Computed values

NaYSe₂ (R3̄m); GGA-PBEsol; E_form: -1.72 eV per atom